First-principles data

tetragonal potassium chromium fluoride (KCrF4) in P4/mbm; DFT (PBE); magnetisation μ0M in PBE 0.00 T